Simulation summary

- two-step thermal ALD recipe for Ru on Ru(0001) (Ru(η4-C4H6)(PhEt) → N$_2$H$_4$), doses: 10 Pa for 2 s then 100 Pa for 10 s, with 5 s purges, PhEt: ethylbenzene: a mean-field microkinetic model on optB88-vdW//rev-vdW-DF2 (worse than guessing on published processes) (remark: this model missed its lab check; the precursor already loosens a ligand as it lands; the model has no sink for the precursor's carbon, so any that stays limits growth; near this end, may be a numerical spike) lowest deposition temperature within the ALD window, scanned from 50 to 400 °C 325 °C
- thermal ALD of Ir on Ir(111) from IrCl3, then N2H4, doses: 10 Pa for 2 s then 100 Pa for 10 s, with 5 s purges: a mean-field microkinetic model on rev-vdW-DF2 (worse than guessing on published processes) (remark: this model missed its lab check; near this end, growth may be false, as a reactant would probably just condense) lowest deposition temperature within the ALD window, scanned from 50 to 400 °C 100 °C, atomic layer deposition window, upper temperature (scanned 50–400 °C) 225 °C
- thermal ALD of Rh on Rh(211) from Rh(cod)Cp, then HCOOH, doses: 10 Pa for 2 s then 100 Pa for 10 s, with 5 s purges, cod: 1,5-cyclooctadiene: a mean-field microkinetic model on r2SCAN+rVV10//rev-vdW-DF2 (worse than guessing on published processes) (remark: this model missed its lab check; every site acts as a step edge in the model; the precursor already loosens a ligand as it lands; the model has no sink for the precursor's carbon, so any that stays limits growth; the slab's lower magnetic state isn't used) lowest deposition temperature within the ALD window, scanned from 50 to 400 °C 400 °C